First-principles data

formula  system  method  remark  result
conversion of the ring species cyclo[CH2CH2CH2CH2CH2CH2]* to cyclo[CH2CH2CH2CH2CH2CH]* with release of H* onto Ru(0001)  -  RPBE//rev-vdW-DF2  -  energy of the transition state relative to the gas-phase reactant 1.39 eV
MoCl4(ads) → MoCl3(ads) + Cl(ads) on Mo(110) at a C2H5 precoverage of 3.6 nm⁻²  cell cross-section 1.12 nm^2  rev-vdW-DF2  this method missed its lab check on clean surfaces' barriers; further bonds break past the saddle  energy of the transition state relative to the gas-phase reactant -4.50 eV; energy of the transition state less that on the clean surface, both relative to the gas 1.07 eV